Simulation summary

Within HSE06-D3(BJ)//r2SCAN+rVV10, the etch step (*O)2SiCl2 + HF(g) → (*O)SiCl2F + *OH (HF breaking the Si-O back bond; once the site has reacted with 1 HCl) on SiO2 (amorphous, OH surface density 4.1/nm²) (cleavage of the 1.61 Å bond of the Si initially coordinated by O at 1.60 and 1.61 Å and Cl at 2.02 and 2.04 Å, cell area 1.45 nm²) (remark: not checked against measurements; one patch of a glass that a learned potential made; one site of one small amorphous model; the surface is metastable, as it has a lower form) is found to have a ΔE_ads prior to reaction (< 0 when bound) of -0.63 eV and an E(product) − E(separated reactants) of -0.61 eV.
The reaction In(CH3)3(g) → In(CH3)2* + CH3* (dissociative adsorption; In(CH3)2 goes to the N atom and CH3 to the Al atom) at two top atoms that surface each other across a trough (bare Al and bare N) on adsorbate-free AlN(10-10) (1.23 nm² simulation cell) was studied in r2SCAN+rVV10 (remark: not checked against measurements), where its adsorption energy of the reactant before it reacts (negative values mean binding) equals -2.35 eV and its energy of the product relative to the separated reactants equals -2.55 eV.
The etch step (*Si)2(*SiF)Si• + PF5(g) → (*Si)2(*SiF)SiF + PF4(g) (the dangling bond taking F from PF5) on (2×1) Si(100) with F on every dimer atom, one each (in-plane supercell area: 1.18 nm2) was studied in HSE06-D3(BJ)//r2SCAN+rVV10 with a ωB97M-V cluster correction (remark: not checked against measurements; the path was followed in a higher electronic state), where its ΔE_ads before reaction (negative if bound) equals -0.28 eV.
The reaction SiH4(g) → SiH3* + H* (dissociative adsorption) at the two atoms of one dimer (bare Si and bare Si) on adsorbate-free Si(001)-2×1 with one Ge atom on the nearest crystallographically similar top site not bonded to the site (2.36 nm² simulation cell) was studied in HSE06-D3(BJ)//r2SCAN+rVV10 (remark: not checked against measurements), where its adsorption energy of the reactant before it reacts (negative values mean binding) equals -0.55 eV and its energy of the product relative to the separated reactants equals -2.30 eV.
The reaction PH3(g) + H* → PH2* + H2(g) (exchange with a surface group; the two bonds swap partners) at a surface Ge atom on Ge(111) surface covered with adsorbed hydrogen (1.25 nm² simulation cell) was studied in RPBE//r2SCAN+rVV10 (remark: not checked against measurements), where its adsorption energy of the reactant before it reacts (negative values mean binding) equals 0.13 eV, its net reaction energy including product desorption, from separated reactants to separated products equals -0.11 eV, its E_rxn with the gaseous product still adsorbed, relative to the separated reactants equals -0.09 eV and its energy of desorption of the gaseous product equals -0.02 eV.
The reaction O-H* + SiHCl3 → O-SiHCl2* + HCl (first ligand exchange) on OH-terminated α-Al2O3(0001) with a bridging-OH coverage of 15.3 per nm² (1.37 nm² simulation cell) was studied in HSE06-D3(BJ)//r2SCAN+rVV10 (remark: not checked against measurements), where its adsorption energy of the reactant before it reacts (negative values mean binding) equals -0.57 eV, its net reaction energy including product desorption, from separated reactants to separated products equals -0.40 eV and its reaction energy at the most stable site found, from separated reactants to separated products equals -0.66 eV.
The reaction SiH2Cl2(g) → SiH2Cl* + Cl* (dissociative adsorption) at two neighbouring atoms of a step's edge (bare C and bare C) on otherwise H-passivated 4H-SiC(0001) surface with bilayer-high steps (2.62 nm² simulation cell) was studied in RPBE//r2SCAN+rVV10 (remark: not checked against measurements), where its adsorption energy of the reactant before it reacts (negative values mean binding) equals 0.20 eV and its energy of the product relative to the separated reactants equals -0.49 eV.
Within HSE06-D3(BJ)//r2SCAN+rVV10, the reaction AsH3(g) → AsH2* + H* (dissociative adsorption) at the two atoms of one dimer (bare As and bare As) on GaAs(001)-β2(2×4), clean (top dimer, 2.55 nm² surface cell) (remark: not checked against measurements; the adsorbed state is at another site) is found to have an adsorption energy of the reactant before it reacts (negative values mean binding) of -0.87 eV.
Within rev-vdW-DF2//r2SCAN+rVV10, the etch step (*N)2(*NH)SiF + FNO(g) → (*N)2SiF2 + *NH(NO) (FNO breaking the Si-N back bond (to *NH)) on beta-Si3N4 (0001) surface bearing 6.0 NH2 and 6.0 NH per nm² (in-plane supercell area: 1.50 nm2) (remark: not checked against measurements) is found to have a ΔE_ads before reaction (negative if bound) of -0.29 eV and an E(product) − E(separated reactants) of 0.89 eV.
Within rev-vdW-DF2//r2SCAN+rVV10, the reaction O-H* + AlEt3 → O-AlEt2* + C2H6 (first ligand exchange) on hydroxylated m-HfO2(-111) (2.3 terminal OH nm⁻², 2.3 bridging OH nm⁻²) (1.31 nm² simulation cell) (remark: not checked against measurements) is found to have an adsorption energy of the reactant before it reacts (negative values mean binding) of -1.75 eV and a reaction energy at the most stable site found, from separated reactants to separated products of -3.29 eV.
The ligand transfer Cl* + Al(CH3)3 → CH3* + AlCl(CH3)2, which hands CH3 to a top Mg atom (originally bonded to 5 Cl) on MgCl2(10-14) surface (in-plane supercell area: 1.56 nm2) was studied in r2SCAN+rVV10 (remark: not checked against measurements), where its ΔE_ads before reaction (negative if bound) equals -1.16 eV and its reaction energy ΔE = E(separated products) − E(separated reactants) equals 0.88 eV.
The etch step CH3F(g) → CH3 (on 1 O) + F (on 1 Ti) (CH3F breaking its C-F bond) on bare anatase TiO2(001) (1.28 nm² cell) was studied in rev-vdW-DF2//r2SCAN+rVV10 (remark: not checked against measurements), where its ΔE_ads before reaction (negative if bound) equals -0.55 eV and its E(product) − E(separated reactants) equals -2.34 eV.